The (100) surface of TiNiSi₂ (Pmn2₁) (7.6-Å-thick slab) was studied in PBE, where its WF equals 4.3 eV.
The (110) surface of NbC (F4̄3m) (5.1-Å-thick slab) was studied in PBEsol, where its WF equals 4.0 eV. As measured, NbC (Fm-3m) has a work function of 4.02 eV (298 K).
The (010) surface of W₂MoGeSi₅ (Cm) (6.8-Å-thick slab) was studied in PBEsol, where its WF equals 4.4 eV.
The (112̄0) surface of BaSi₂ (P6/mmm) (12.3-Å-thick slab) was studied in PBEsol, where its WF equals 3.1 eV.
Within r2SCAN, the (101̄0) surface of MoCrC₂ (P3̄m1) (4.9-Å-thick slab) (remark: doubtful) is found to have a WF of 4.5 eV.
Within PBEsol, a film, in (110) orientation, of FeAl (approximately 8 Å thick) is found to have a WF of 4.7 eV.
The (11-20) surface of delta-WN (P-6m2) (10.0 Å film) was studied in PBEsol, where its WF equals 4.6 eV. In the lab, WN (phase not stated) shows a work function of 5 eV (capacitor top electrode material).
Within r2SCAN, the (010) surface of CuAl₃ (R3̄m) (5.6-Å-thick slab) is found to have a WF of 4.3 eV.
Within PBEsol, the (11-20) surface of WC-type TaC (P-6m2) (10.6 Å film) is found to have a WF of 4.1 eV. When TaC (Fm-3m) is measured, the work function is 3.8 eV.
Within r2SCAN+rVV10, a 2D sheet of MnFeP₂S₆ (C2) (2-layer slab) is found to have a WF of 5.4 eV.
Within PBEsol, the (100) surface of Co₂ZrSi₂ (I4/mmm) (3.7-Å-thick slab) is found to have a WF of 4.7 eV.
A 2D sheet of NbZrS₂Te₂ (P2/m) (1-layer slab) was studied in rev-vdW-DF2, where its WF equals 4.9 eV.
Within PBEsol, a film, in (111) orientation, of Fe₃Pt (approximately 11 Å thick) is found to have a WF of 5.0 eV.
The (110) surface of tetragonal WSi₂ (I4/mmm) (11.4-Å-thick slab) was studied in PBE, where its WF equals 4.3 eV. Experimentally, WSi2 (I4/mmm) has a work function of 4.7 eV (300 K).
The (100) surface of Co₃Pd (Imm2) (6.4-Å-thick slab) was studied in LDA, where its WF equals 4.5 eV.
Within r2SCAN, the (100) surface of C49 TiSi₂ (Cmcm) (7.1-Å-thick slab) is found to have a WF of 4.3 eV. When TiSi2 (Fddd) is measured, the work function is 3.95 eV.
Within rSCAN, the (001) surface of MnGe (P2₁3) (4.7-Å-thick slab) is found to have a WF of 4.5 eV.
Within PBEsol, the (100) surface of Ir₃Ni₂ (C2/m) (3.8-Å-thick slab) is found to have a WF of 5.4 eV.
Within PBE, the (110) surface of W2Mo (Cmme) (6.4 Å film) is found to have a WF of 4.3 eV.
The (010) surface of TiNbGe₂ (Cmmm) (7.0-Å-thick slab) was studied in r2SCAN, where its WF equals 3.9 eV.
The (111) surface of L12 TaIr3 (Pm-3m) (4.5 Å film) was studied in r2SCAN, where its WF equals 4.9 eV.
A film, in (100) orientation, of Y₂Ni₂Ge (slab thickness of about 8 Å, indexed in the ordered cell, Ni atoms nearest the surface replaced with Co) was studied in PBEsol, where its WF equals 3.6 eV.
The (001) surface of CoRu (Cmcm) (7.8-Å-thick slab) was studied in PBEsol, where its WF equals 5.2 eV.
A (100) film of Pt2GeSi (about 7 Å thick (on the ordered crystal's own axes), with Sn for the outermost Ge) was studied in RPBE, where its WF equals 4.6 eV.
A 2D sheet of Hf₂TiSe₃Te₃ (Cm) (2-layer slab) was studied in PBE+D3(BJ), where its WF equals 4.9 eV.
The (110) surface of CoPtAl2 (P4/mmm) (4.2 Å film) was studied in PBE, where its WF equals 4.9 eV.
The (110) surface of MoTi (Pm3̄m) (6.6-Å-thick slab) was studied in PBEsol, where its WF equals 4.7 eV.
The (110) surface of BaGe₅ (Imma) (6.3-Å-thick slab) was studied in PBEsol, where its WF equals 4.0 eV.
Within PBEsol, the (001) surface of α-MoGe₂ (4.3-Å-thick slab) is found to have a WF of 4.1 eV.
Within LDA, a 2D sheet of ZrTe₂ (P3̄m1) (3-layer slab) is found to have a WF of 5.1 eV.
Within PBEsol, the (001) surface of Ni (3.5-Å-thick slab) is found to have a WF of 5.1 eV. Measurements on it find a work function of 5.22 eV ((001) face).
The (100) surface of TiVO₄ (P4̄2₁m) (4.6-Å-thick slab) was studied in PBEsol, where its WF equals 5.2 eV.